formula, case, method, remark, oxygen-17 quadrupolar coupling C_Q [MHz]
a-InGaZnO₄ at a low density of 5.24 g/cm³, "O atom (bonded to 1 Ga and 2 Zn; 2.98 Å from the defect) at an O vacancy holding one H (charge -1; as H on metal; the missing O was bonded to 2 In and 2 Zn; nearest metals In at 1.5 Å, In at 2.1 Å, Zn at 2.5 Å, Zn at 2.6 Å and Ga at 3.9 Å)", HSE06 on r2SCAN geometries, "such values missed their lab check; a learned potential made the glass; metals trap two of the electrons, and in HSE06 such forms are almost never as stable as charge +1", 3.19